Calculated properties

| crystal | system | method | remark | result |
|---|---|---|---|---|
| a-SiO2 with 4.1 OH/nm² | etch step (*O)3Si(OH) + HF(g) + HF(g) → (*O)2SiF(OH) + *OH + HF(g) (HF breaking the Si-O back bond, with a second HF as the proton's relay), initial d(Si–O) = 1.60, 1.63, 1.64, 1.64 Å at one Si site, 1.45 nm² supercell | transition-state theory on ωB97M-V//r2SCAN+rVV10 with a CCSD(T) cluster correction | r2SCAN+rVV10 missed its lab check on barriers; one patch of a glass that a learned potential made; one site of one small amorphous model; the surface is metastable, as it has a lower form | log10 of the rate constant of crossing the barrier in s⁻¹ (from the adsorbed state, 25 °C) -7.5; log10 of the rate constant of crossing the barrier in s⁻¹ (from the adsorbed state, 250 °C) 0.8; log10 of the rate constant of crossing the barrier in s⁻¹ (from the adsorbed state, 600 °C) 5.2 |
| H-terminated Ge(110) except at the reaction site | reaction CH3* + H* → CH4(g) (recombinative desorption) at two bonded surface atoms (Ge-CH3 and Ge-H), in-plane supercell area 1.36 nm² | transition-state theory on HSE06-D3(BJ)//r2SCAN+rVV10 | r2SCAN+rVV10 missed its lab check on barriers; a higher saddle may lie on the way; the surface rearranged as it relaxed | log10 of the rate constant of crossing the barrier in s⁻¹ (300 °C) -9.1; log10 of the rate constant of crossing the barrier in s⁻¹ (400 °C) -5.7; log10 of the rate constant of crossing the barrier in s⁻¹ (500 °C) -3.2 |
| Al(111) with 0.9 H per nm² on its terrace | etch step *Al + *H → AlH(g) (the Al is an adatom, and takes H from the terrace), 1.10 nm² cell | transition-state theory on RPBE//r2SCAN+rVV10 | not checked against measurements; the products lie above the transition state; the saddle may be that of another motion | log10 of the rate constant of crossing the barrier in s⁻¹ (25 °C) 11.8 |
| Si(001)-2×1, otherwise covered with H, at +1.5% in-plane strain | reaction Cl* + H* → HCl(g) (recombinative desorption) at neighbouring atoms of two dimers in one row (Si-Cl and Si-H), in-plane supercell area 2.44 nm² | transition-state theory on rev-vdW-DF2//r2SCAN+rVV10 | r2SCAN+rVV10 missed its lab check on barriers; a lower path may exist; the products lie above the transition state | log10 of the rate constant of crossing the barrier in s⁻¹ (400 °C) -6.2; log10 of the rate constant of crossing the barrier in s⁻¹ (600 °C) -1.6; log10 of the rate constant of crossing the barrier in s⁻¹ (800 °C) 1.3; log10 of the rate constant of crossing the barrier in s⁻¹ (1000 °C) 3.3 |
| clean InN (10-10) facet | reaction Be (adatom) + In (top layer) → Be (top layer) + In (adatom) (an adatom's exchange into the top layer), in-plane supercell area 1.61 nm² | transition-state theory on r2SCAN+rVV10 | not checked against measurements; a carrier lies partly on the slab's underside | log10 of the rate constant of crossing the barrier in s⁻¹ (400 °C) 7.9; log10 of the rate constant of crossing the barrier in s⁻¹ (550 °C) 8.8; log10 of the rate constant of crossing the barrier in s⁻¹ (700 °C) 9.5 |
| Si(001)-(2×1) with H on the surrounding sites and one subsurface As atom right under the reaction site | reaction SiHCl3(g) → SiHCl2* + Cl* (dissociative adsorption) at the two atoms of one dimer (bare Si and bare Si), in-plane supercell area 2.36 nm² | transition-state theory on rev-vdW-DF2//r2SCAN+rVV10 | r2SCAN+rVV10 missed its lab check on barriers | log10 of the rate constant of crossing the barrier in s⁻¹ (from the adsorbed state, 800 °C) 10.1; log10 of the rate constant of crossing the barrier in s⁻¹ (from the adsorbed state, 1000 °C) 10.3 |
| (2×1) phase of H-covered Si(001) | reaction H* + H* → H2(g) (recombinative desorption) at the two atoms of one dimer (Si-H and Sn-H), in-plane supercell area 2.36 nm² | transition-state theory on HSE06-D3(BJ)//r2SCAN+rVV10 | r2SCAN+rVV10 missed its lab check on barriers; a higher saddle may lie on the way; the surface rearranged as it relaxed | log10 of the rate constant of crossing the barrier in s⁻¹ (400 °C) -0.3; log10 of the rate constant of crossing the barrier in s⁻¹ (600 °C) 2.9; log10 of the rate constant of crossing the barrier in s⁻¹ (800 °C) 4.9; log10 of the rate constant of crossing the barrier in s⁻¹ (1000 °C) 6.2 |
| H-terminated Ge(110) except at the reaction site | reaction Br* + H* → HBr(g) (recombinative desorption) at two bonded surface atoms (Ge-Br and Sn-H), in-plane supercell area 1.36 nm² | transition-state theory on rev-vdW-DF2//r2SCAN+rVV10 | r2SCAN+rVV10 missed its lab check on barriers; the products lie above the transition state | log10 of the rate constant of crossing the barrier in s⁻¹ (300 °C) 1.2; log10 of the rate constant of crossing the barrier in s⁻¹ (400 °C) 2.9; log10 of the rate constant of crossing the barrier in s⁻¹ (500 °C) 4.2 |
| bare InN(0001)-2×2 surface with In adatoms | reaction SiH4(g) → SiH3* + H* (dissociative adsorption; SiH3 goes to the In adatom and H to the In rest atom) at an adatom and the nearest rest atom (bare In and bare In), in-plane supercell area 1.30 nm² | transition-state theory on rev-vdW-DF2//r2SCAN+rVV10 | r2SCAN+rVV10 missed its lab check on barriers; other bonds change too | log10 of the rate constant of crossing the barrier in s⁻¹ (from the adsorbed state, 400 °C) 9.2; log10 of the rate constant of crossing the barrier in s⁻¹ (from the adsorbed state, 550 °C) 9.5; log10 of the rate constant of crossing the barrier in s⁻¹ (from the adsorbed state, 700 °C) 9.7 |
| Mo(110) with 3.6 I per nm² on its terrace | etch step *MoI2 + *I → MoI3(g) (the Mo is an adatom, and takes I from the terrace), 1.12 nm² cell | transition-state theory on r2SCAN+rVV10 | not checked against measurements; a higher saddle may lie on the way; another form of the site takes a further ligand with no barrier; the products lie above the transition state | log10 of the rate constant of crossing the barrier in s⁻¹ (25 °C) 8.7; log10 of the rate constant of crossing the barrier in s⁻¹ (250 °C) 10.2; log10 of the rate constant of crossing the barrier in s⁻¹ (600 °C) 11.1 |
| H-terminated Si(110) except at the reaction site | reaction SiH2CH3* → SiH* + CH4(g) (elimination from an adsorbed fragment; the group's CH3 leaves with one of its own H atoms) at two bonded surface atoms (Ge-SiH2CH3 and Ge-H), in-plane supercell area 1.25 nm² | transition-state theory on r2SCAN+rVV10 | not checked against measurements | log10 of the rate constant of crossing the barrier in s⁻¹ (from the start of the path, 400 °C) -6.9; log10 of the rate constant of crossing the barrier in s⁻¹ (from the start of the path, 600 °C) -2.2; log10 of the rate constant of crossing the barrier in s⁻¹ (from the start of the path, 800 °C) 0.8; log10 of the rate constant of crossing the barrier in s⁻¹ (from the start of the path, 1000 °C) 2.8 |
| hydroxylated rutile SnO2(110), with 4.7 terminal OH and 4.7 bridging OH per nm² | reaction O-H* + InCl3 → O-InCl2* + HCl (first ligand exchange), 1.29 nm² cell | transition-state theory on r2SCAN+rVV10 | this method missed its lab check on barriers; other bonds change too; sensitive to the slab's thickness; the products lie above the transition state | log10 of the rate constant of crossing the barrier in s⁻¹ (from the adsorbed state, 100 °C) -0.6; log10 of the rate constant of crossing the barrier in s⁻¹ (from the adsorbed state, 200 °C) 2.2; log10 of the rate constant of crossing the barrier in s⁻¹ (from the adsorbed state, 300 °C) 4.0; log10 of the rate constant of crossing the barrier in s⁻¹ (from the adsorbed state, 400 °C) 5.3 |
| otherwise H-terminated 4H-SiC(000-1) | reaction SiH3* → SiH2* + H* (decomposition of an adsorbed fragment; the group's H moves to a surface C atom that is two bonds from its site) at two neighbouring top atoms (C-SiH3 and bare C), in-plane supercell area 0.98 nm² | transition-state theory on RPBE//r2SCAN+rVV10 | r2SCAN+rVV10 missed its lab check on barriers | log10 of the rate constant of crossing the barrier in s⁻¹ (1100 °C) 10.5; log10 of the rate constant of crossing the barrier in s⁻¹ (1350 °C) 10.9; log10 of the rate constant of crossing the barrier in s⁻¹ (1600 °C) 11.1 |
| fluorinated α-phase Al2O3(0001) with 10.2 F per square nanometre | ligand transfer F* + AlCl(CH3)2 → Cl* + AlF(CH3)2, which hands Cl to a top Al atom (originally bonded to 2 O and 2 F), 1.37 nm² slab cell | transition-state theory on rev-vdW-DF2//r2SCAN+rVV10 | r2SCAN+rVV10 missed its lab check on barriers; a higher saddle may lie on the way; a lower path may exist; the products lie above the transition state; the starting site has a lower form | log10 of the rate constant of crossing the barrier in s⁻¹ (from the adsorbed state, 150 °C) 10.6; log10 of the rate constant of crossing the barrier in s⁻¹ (from the adsorbed state, 250 °C) 10.9; log10 of the rate constant of crossing the barrier in s⁻¹ (from the adsorbed state, 350 °C) 11.1 |
| non-crystalline HfO2 with 6.7 F atoms per square nanometre | ligand transfer F* + AlCl(CH3)2 → CH3* + AlFCl(CH3), which hands CH3 to a top Hf atom (originally bonded to 5 F and 1 O), 1.19 nm² slab cell | transition-state theory on HSE06-D3(BJ)//r2SCAN+rVV10 | r2SCAN+rVV10 missed its lab check on barriers; one patch of a glass that a learned potential made; the barrier may be largely the molecule's release from another site; the products lie above the transition state; the surface is metastable, as it has a lower form | log10 of the rate constant of crossing the barrier in s⁻¹ (from the adsorbed state, 150 °C) 0.1; log10 of the rate constant of crossing the barrier in s⁻¹ (from the adsorbed state, 250 °C) 2.4; log10 of the rate constant of crossing the barrier in s⁻¹ (from the adsorbed state, 350 °C) 3.9 |
| hydroxylated monoclinic ZrO2(-111), with 2.3 terminal OH, 2.3 bridging OH and 2.3 H2O per nm² | reaction O-H* + GaMe3 → O-GaMe2* + CH4 (first ligand exchange), in-plane supercell area 1.33 nm² | transition-state theory on rev-vdW-DF2//r2SCAN+rVV10 | r2SCAN+rVV10 missed its lab check on barriers; other bonds change too | log10 of the rate constant of crossing the barrier in s⁻¹ (from the adsorbed state, 100 °C) 5.3; log10 of the rate constant of crossing the barrier in s⁻¹ (from the adsorbed state, 200 °C) 6.9; log10 of the rate constant of crossing the barrier in s⁻¹ (from the adsorbed state, 300 °C) 8.0; log10 of the rate constant of crossing the barrier in s⁻¹ (from the adsorbed state, 400 °C) 8.7 |